- amorphous InGaZnO4, O atom (bonded to 3 In and 1 Ga; 2.95 Å from the defect) at interstitial H (charge +1; as a hydroxyl; nearest metals Ga at 2.5 Å, Zn at 2.5 Å, Zn at 2.7 Å, Ga at 2.8 Å and Ga at 3.0 Å): LAK on r²SCAN geometries (remark: such values missed their lab check; a learned potential made the glass; includes a lasting rearrangement of the glass) electric quadrupole coupling constant C_Q of the O-17 nucleus -2.16 MHz